With vdW-DF2, we obtain for Br2 adsorbed on bare NiSi(010), in the setting Pnma, whose b is the shortest axis (coverage 0.89 per nm², reacted: split into 2 × Br (on Si), 1 Br-Br bond opened) (remark: not checked against measurements; the thin slab distorts; the surface is metastable, as it has a lower form) an E_ads for reactive adsorption from the gas phase (negative if exothermic) of -3.46 eV.
With r2SCAN on r2SCAN+rVV10 geometries, we obtain for a Si atom (in SiH3; bonded to 3 H, and to Co and Si of the surface) of reacted Si2H6 (split into SiH3 (on Co) and SiH3 (on Co and Si)) on clean CoSi2(111) with the surface stacking sequence Si/Co/Si (θ = 0.91 nm⁻²) (remark: other products may be lower) an atoms-in-molecules (AIM) charge on Si in the ground state of 1.82 e, a Bader charge on Si in the core-hole state, including the charge of the hole of 0.77 e and an increase in the adsorbate's Bader electron population with the core hole (an overestimate of the charge transfer) of 1.09.
Calculations on the gas-phase dissociative electron attachment e⁻ + Sb(OEt) → Sb⁻ + OEt with ωB97M-V//ωB97X-D3(BJ) (remark: not checked against measurements; a structure keeps a stray imaginary mode) yield a thermodynamic threshold (T = 0 K) of 1.38 eV.
Calculations on an O atom (neighbours Ga at 1.87 Å (which has 4 O), Ga at 1.91 Å (4 O), Ga at 1.94 Å (4 O); 2.06 Å from the defect) at an O vacancy (charge +2; the missing O was bonded to 3 Ga; nearest metals Ga at 1.9 Å, Ga at 2.0 Å, Ga at 2.1 Å, Ga at 2.7 Å and Ga at 2.9 Å) in amorphous Ga2O3 with r²SCAN (remark: not checked against measurements; a learned potential made the glass; without the cell's charged background, about 0.2 eV higher per unit of positive charge; with the core hole its sign may differ) yield an initial-state O 1s binding energy relative to the average for oxygen in the defect-free film of 0.93 eV and an initial-state O 1s core-level shift (CLS) from the same atom's binding energy in the pristine structure of 0.67 eV.
Calculations on a Zn atom (bonded to 4 O; 2.89 Å from the defect) at interstitial H (charge -1; as a hydroxyl; nearest metals Zn at 2.4 Å, Zn at 2.5 Å, In at 2.7 Å, Zn at 2.9 Å and Zn at 3.3 Å) in a-In–Ga–Zn–O with cation ratio In:Ga:Zn = 5:1:6 with r²SCAN (remark: such values missed their lab check; a learned potential made the glass; it may ionize in a larger cell; metals trap two of the electrons, and in HSE06 such forms are almost never as stable as charge +1) yield a zinc-67 quadrupolar coupling C_Q of 10.5 MHz and a quadrupole asymmetry parameter η of 0.87.
With HISS, we obtain for a Si dangling bond (backed by two Si and one O) with P in place of the Si near the interface of HfO2/SiO2 on Si(001) (0.5 Å deep in Si, interface 4, bottom Si(001)/SiO2 interface) (remark: one site in one model; shallow levels aren't counted) a defect charge stable across the Si bandgap of 0.00 e.
With HSE, we obtain for CoZn13 (C2/m, #12) (r2SCAN-relaxed structure, c < b < a) a ρλ product (constant mean free path, from the direction-averaged conductivity) of 18.7 ×10⁻¹⁶ Ω m².
Calculations on a Ga atom (neighbours O at 1.83, 1.84, 1.86 and 1.88 Å; nearest metal Zn at 3.03 Å; 4.47 Å from the defect) at an O vacancy (charge +1; the missing O was bonded to 2 Ga and 1 Zn; nearest metals Ga at 1.6 Å, Zn at 2.0 Å, Ga at 2.5 Å, Zn at 2.9 Å and Ga at 3.1 Å) in gallium zinc oxide (amorphous, 2 Ga per 1 Zn) with LAK on r2SCAN geometries (remark: a learned potential made the glass; this form is never the stable one in HSE06) yield a local s spin magnetization inside the PAW sphere of 0.004 electrons, a p-orbital spin population in the atom's PAW sphere of 0.004 electrons and a l = 2 spin population in the atom's PAW augmentation sphere of 0.001 electrons.
Calculations on F(i) migration in Cu (copper) (Fm-3m, #225) (path: the lowest for long-range travel) with GGA-PBEsol (remark: this method missed its lab check) yield an Em(ΔV/V0 = -1.5%, hydrostatic strain) of 0.202 eV, an Em(ΔV/V0 = +1.5%, hydrostatic strain) of 0.201 eV, an Em at -2% biaxial (111) in-plane strain, most favourable orientation of 0.135 eV, an Em at +2% biaxial (111) in-plane strain, most favourable orientation of 0.098 eV, a lowest migration barrier over all orientations with uniaxial stress along [100] giving -1% strain of 0.202 eV and a lowest migration barrier over all orientations with uniaxial stress along [100] giving +1% strain of 0.202 eV.
Calculations on gaseous MoMeCl5 (name: pentachloro(methyl)molybdenum) with ωB97M-V without VV10//ωB97X-D3(BJ) yield a dipole moment of 2.10 D.
With r²SCAN, we obtain for an O atom (bonded to 1 In, 1 Ga and 2 Zn; 2.80 Å from the defect) at an O vacancy holding one H (charge -1; as H on metal; the missing O was bonded to 1 In, 1 Ga and 1 Zn; nearest metals In at 2.0 Å, Zn at 2.1 Å, Ga at 2.6 Å, Ga at 3.2 Å and Zn at 3.5 Å) in a-In–Ga–Zn–O with cation ratio In:Ga:Zn = 1:2:1 (remark: such values missed their lab check; a learned potential made the glass; metals trap two of the electrons, and in HSE06 such forms are almost never as stable as charge +1; includes a lasting rearrangement of the glass) a ¹⁷O quadrupolar coupling constant C_Q of 3.41 MHz and a quadrupole asymmetry parameter η of 0.57.
Calculations on the reaction Si-CH3 + HF → Si-F + CH4 of one molecule with one Si-CH3 bond in organosilicate glass (SiCOH) with CH3/Si = 1/3 (Si30C10O55H30 model) (site selected for a low-lying product state, Si–C distance 1.83 Å, first shell of 3 O and 1 C for the attacked Si, 3 H and 1 Si for the leaving C, Si–C–neighbor angles 110°, 111°, 112°) with r2SCAN on r2SCAN+rVV10 geometries (remark: barely checked against measurements; the glass is a bond-switching model; probably about 0.2 eV too low, to judge by coupled cluster on molecules) yield a barrier height ΔE‡ relative to the infinitely separated molecule and glass of 1.37 eV and a barrier height from the molecule's lowest-energy configuration adjacent to the bond of 1.36 eV.
With harmonic transition-state theory on RPBE//rev-vdW-DF2, we obtain for the reaction Ir(MeCp)(chd)* → Ir(cyclo[CH2CHCHCHCHCH])(MeCp)* + H* on Ir(111) (chd: 1,3-cyclohexadiene) a log10 of the reverse rate constant in s⁻¹ at 300 °C, per site at unit coverages of 3.3 and a log₁₀ of the surface reaction probability per collision from the gas phase at 300 °C of -10.1.
With HSE06-D3(BJ)//r2SCAN+rVV10, we obtain for the reaction Hf(C2H5)4* → Hf vacancy + Hf(C2H5)4(g) at a top Hf atom (originally bonded to 6 F) on HfF4(100) slab (1.52 nm² supercell) (remark: not checked against measurements) a desorption energy of the volatile etch product of 1.00 eV.
Calculations on near-interface oxygen vacancy in a-Al2O3/a-InGaZn4O7 (a-InGaZn4O7 side, 5.0 Å from interface 2, local coordination 1 Ga + 3 In + 1 Zn) with HSE (remark: one site in one model) yield a net magnetic moment (spin only) in charge state +2 of 0.00 μ_B and a minimum Ga-In distance across the vacancy (q = +2) of 3.00 Å.
Calculations on monoclinic Hf0.5Zr0.5O2, space group P21/c, doped with magnesium (3.12% of cation sites) and containing 1.56% compensating oxygen vacancies (-3% biaxial strain relative to the polar phase's (001) plane, lowest-energy orientation for this phase, one Zr16Hf15MgO63 SQS cell) with r2SCAN+rVV10 yield an effective coordination number around Mg of 5.7, a mean Mg bond length of 2.087 Å, an effective coordination number around Hf of 6.6, a mean Hf bond length of 2.098 Å, an effective coordination number around Zr of 6.5 and a mean Zr bond length of 2.109 Å.
With PBEsol (partly with r2SCAN force constants) + T-matrix and Boltzmann transport, we obtain for Be(Si) in diamond cubic silicon (1×10²⁰ cm⁻³ of defects in the -2 charge state, neglecting phonon-carrier scattering) (remark: the same calculation in r2SCAN missed its lab check on dopants that give free carriers) an average defect scattering rate of 1 THz phonons from mass contrast alone of 0.014 ns⁻¹, an average defect scattering rate of 1.5 THz phonons from mass contrast alone of 0.075 ns⁻¹, an average defect scattering rate of 2 THz phonons from mass contrast alone of 0.25 ns⁻¹, an average defect scattering rate of 3 THz phonons from mass contrast alone of 2.3 ns⁻¹, an average defect scattering rate of 4 THz phonons from mass contrast alone of 12 ns⁻¹ and an average defect scattering rate of 6 THz phonons from mass contrast alone of 42 ns⁻¹.
Calculations on an In atom (bonded to 5 O and 1 H; to 5 O without the defect; 2.00 Å from the defect) at interstitial H (charge -1; as H on metal; nearest metals In at 1.7 Å, In at 2.0 Å, In at 3.0 Å, In at 3.1 Å and In at 3.1 Å) in amorphous In2O3 with r²SCAN (remark: such values missed their lab check, which had only other elements; a learned potential made the glass; usually not the lowest form at this charge; includes a lasting rearrangement of the glass) yield a ¹¹⁵In quadrupolar coupling constant C_Q of 191 MHz and a quadrupole asymmetry parameter η of 0.38.
With r2SCAN+rVV10, we obtain for a free-standing (111) slab of polar orthorhombic (Pca21) ZrO2 with 5 cation layers (polar axis along c, 1×2 supercell, 1 O²⁻ transferred from the negative to the positive surface per 92 Å²) (remark: not checked against measurements) a mid-film polar off-centering as a proportion of bulk, measured along the bulk off-centering direction of 105 %, a mid-film cation–anion polar displacement (in-plane magnitude) of 0.241 Å and a cation off-centering with respect to the anion sublattice in the middle of the film, toward the positive face of 0.183 Å.
Calculations on the reaction Ni(CH2CHCH2)(Cp)* → Ni(CH2CHCH)(Cp)* + H* on Ni(111) with harmonic transition-state theory on optB88-vdW//rev-vdW-DF2 (remark: the same calculation in rev-vdW-DF2 missed its lab check on barriers; the barrier may be too low, as DFT didn't follow the whole path) yield a log10(k1/s⁻¹), forward step, T = 200 °C of 7.8, a log10(k1/s⁻¹), forward step, T = 300 °C of 8.6, a log10(k1/s⁻¹), forward step, T = 400 °C of 9.2, a log10 of the reverse rate constant in s⁻¹ at 300 °C, per site at unit coverages of -4.9 and a log₁₀ of the surface reaction probability per collision from the gas phase at 300 °C of -0.1.
With PBEsol on r2SCAN+rVV10 geometries, we obtain for the TiN/o-Hf0.5Zr0.5O2/TiN stack in short circuit ((001)-oriented Pca2_1 film, Ti-terminated (111) electrodes) (8 cation planes thick, ordered alloy, rock-salt TiN strained to fit the film, abrupt single-domain model, polarization counted from cubic fluorite, with 1/6 O removed for each outermost cation at its top interface, polarized away from the top interface) (remark: not checked against measurements; the film became distorted at an interface; the reference film became distorted at an interface) a ΔΦBn (top interface, vs. stoichiometric interface) of -0.04 eV.
With r²SCAN, we obtain for Cu(i) in diamond-cubic germanium (Fd-3m, #227) (in the q = +1 charge state) (remark: rough, as an atom is too loosely held to be harmonic) a Cu–Ge stretching force constant for the 6 nearest Ge neighbors of 3.3 eV/Å².
Calculations on the reaction BCl3 → BCl2* + Cl* on dried amorphous SiO2, with strained, exposed Si and 1.4 free OH per nm² (1.45 nm² cell) with r2SCAN+rVV10 (remark: this method missed its lab check on barriers; one patch of a glass that a learned potential made; the slab has a lower form) yield a barrier height measured from the adsorbed state of 0.33 eV and a transition-state energy referenced to the reactants at infinite separation of -0.27 eV.
Calculations on the aqueous cleavage of the Ti-N bond of Ti(OH)3-NHTi(OH)3 (a cluster model of the oxidised surface of a nitride of Ti) by HF with H3O⁺ (3 further explicit waters, etchant at 1 mol/L, its parts already together, a path on which the metal first binds the new group) with B3LYP-D4/C-PCM (remark: this method missed its lab check; the metal has fewer neighbors than in many solids, so may react far more easily than its film; the metal may hold too few waters; ωB97M-V's barriers on metals are below measured ones; forms with a further bridge, which can be much lower, were left out) yield an increase in Gibbs energy at 25 °C across the pair of points setting the barrier in ωB97M-V of 23.6 kJ/mol.
With r2SCAN+rVV10, we obtain for the reaction Si-CH3 + HF → Si-F + CH4 of one molecule with one Si-CH3 bond in hydrogenated amorphous silicon carbonitride (SiCN:H) with 39% H (modelled as Si36N22C28H54) (at one 1.87 Å bond picked for a low transition state, with the attacked Si bonded to 2 N and 2 C, and the leaving C to 3 H and 1 Si at angles of 110°, 111° and 113° to the bond, before the molecule comes) (remark: the glass is a bond-switching model) a Bader charge on the attacked Si atom of 2.95 e and a net atomic charge of the leaving C from Bader analysis of -0.74 e.
With harmonic transition-state theory on r2SCAN+rVV10//rev-vdW-DF2, we obtain for the reaction O2* → 2 O* on Mo/Si-terminated tetragonal MoSi2(110) (remark: the same calculation in rev-vdW-DF2 missed its lab check on barriers; it probably has a faster way to split; the saddle is mainly another motion than the bond's breaking) a log10(k1/s⁻¹), forward step, T = 200 °C of 11.5, a log10(k1/s⁻¹), forward step, T = 300 °C of 11.7, a log10(k1/s⁻¹), forward step, T = 400 °C of 11.9, a log10 of the reverse rate constant in s⁻¹ at 300 °C, per site at unit coverages of -26.3 and a log₁₀ of the surface reaction probability per collision from the gas phase at 300 °C of 0.0.
With RPBE//rev-vdW-DF2, we obtain for *Co(CH2CCH2) → *Co + *CH2CCH2 on Co(0001) (remark: this method puts whole depositions too far uphill; the program warned about an electronic state) a ΔrE for separately adsorbed species of 0.12 eV.
Calculations on the reaction Rh(EtCp)(cod)* → Rh(cod)* + (EtCp)* on Rh(211) (cod: 1,5-cyclooctadiene) with harmonic transition-state theory on rev-vdW-DF2 (remark: this method missed its lab check on barriers; the barrier may be far too high, as the path may not begin at the reactant's lowest pose) yield a log10(k1/s⁻¹), forward step, T = 200 °C of 8.8, a log10(k1/s⁻¹), forward step, T = 300 °C of 9.6, a log10(k1/s⁻¹), forward step, T = 400 °C of 10.1, a log10 of the reverse rate constant in s⁻¹ at 300 °C, per site at unit coverages of -5.8 and a log₁₀ of the surface reaction probability per collision from the gas phase at 300 °C of 0.0.
Calculations on gaseous TiF2(NH3)⁺ (doublet, cation of: amminedifluorotitanium) with ωB97X-D3(BJ) yield an energy of zero-point vibrations of 1.180 eV, an ω_min (harmonic) of 93 cm-1 and a largest harmonic wavenumber of 3537 cm-1.
Calculations on isolated K atom on defective free-standing ML 1H-MoTe2 (one V_Te, upper Te sublayer) with HSE06+rVV10 on r2SCAN+rVV10 geometries (remark: the same calculation in r2SCAN+rVV10 missed its lab check) yield a −ΔE_ads at the most stable site, relative to the free atom of 2.85 eV, a saddle-point energy for permeation relative to the free atom of 2.42 eV, an energy of the lowest-energy site referenced to the adatom on the pristine sheet of -1.29 eV and an energy relative to an adatom on the pristine sheet at the transition state for passing through of 3.98 eV.
With r²SCAN, we obtain for a Ga atom (bonded to 4 O; to 5 O without the defect; 2.18 Å from the defect) at an O vacancy (charge +2; the missing O was bonded to 3 In and 1 Ga; nearest metals Ga at 2.2 Å, In at 2.3 Å, In at 2.4 Å, In at 2.5 Å and Zn at 3.2 Å) in a-In–Ga–Zn–O with cation ratio In:Ga:Zn = 3:1:2 (remark: such values missed their lab check; a learned potential made the glass; the sign means little, as η is near 1) a ⁷¹Ga NMR quadrupolar coupling parameter C_Q of -13.8 MHz and a quadrupole asymmetry parameter η of 0.98.
With HISS, we obtain for Rh(Hf) in baddeleyite-type hafnia (net spin moment: 3 μB for charge +2, 2 μB for charge +1) (remark: the same atoms are lower as another defect; the spin is unsure; a lower electronic state was found; the host also self-traps holes; such values missed their lab check) a vertical optical ionization energy, hole to the valence band, initial charge state +2 of 2.13 eV.